Simulation summary

ferroelectric orthorhombic HfO2, Ti_Hf–O_i center, charge +1, spin 1/2, about C1 symmetry, nucleus: O with 3 Hf at 2.06 to 2.14 Å, 2.59 Å from the atom with the most spin
functional: HSE06
remark: this charge is never the stable one; the electron may be partly the host's own
atomic p spin population ρ_p (PAW sphere): 0.018 electrons